DFT results

PBEsol predicts that 2-atom Mo cluster on a free-standing MoS2 monolayer with 1/16 of the top-layer S atoms removed (unreacted with the surface) (remark: the same calculation in r2SCAN+rVV10 missed its lab check; only one of the forms has an atom in the vacancy; rests on an intact structure that is metastable against reacting with the surface; the flat form isn't level) has an energy of the heaped or upright form less the flat-lying form of 3.29 eV.

scalar-relativistic CCSD(T) gives the calcium–rhenium neutral-atom pair in isolation (lowest electronic state found, head-on collision, by centre-of-mass energy) (remark: not checked against measurements) a distance of closest approach (at 300 eV) of 0.846 Å.

r2SCAN+rVV10 on r2SCAN geometries predicts that the recoil ejection of F from the surface of initially adsorbate-free TiN(100) slab with F added at an areal density of 5.6 nm⁻² (kick along the outward normal to the F atom, which has 1 F-Ti bond to the surface and is outermost, 0.71 nm² cell at 0 K) (remark: not checked against measurements) has a frozen-atom removal energy (to take neutral F far away with every atom frozen) of 6.09 eV.

r2SCAN-D4//ωB97X-D3(BJ) gives the gas-phase dissociative electron attachment e⁻ + AlMe2(NiPr2) → AlMe2 + NiPr2⁻ (remark: not checked against measurements) a thermochemical threshold energy at 0 K of 3.01 eV.